Formula & Space group & Functional & Formation energy [eV per atom] \\
\hline
ordered Ta0.2Nb0.8C & Immm & r2SCAN meta-GGA & -0.65 \\